First-principles data

Within r²SCAN, quasi-harmonic to first order, Mg6CoO7 in R-3 is found to have a mean linear thermal expansion coefficient at room temperature from r2SCAN of 10.7 10⁻⁶/K, a r²SCAN mean coefficient of linear thermal expansion (CLTE) between 300 and 1000 K of 12.8 10⁻⁶/K, an average Grüneisen parameter at room temperature (r2SCAN) of 1.58 and an isochoric temperature derivative of pressure at room temperature from r2SCAN of 5.28 MPa/K.